crystal  space group  method  surface formation energy [J/m²]
SrMg2Mo3O12(10-14)  R-3c, rhombohedral  DFT-r2SCAN  0.39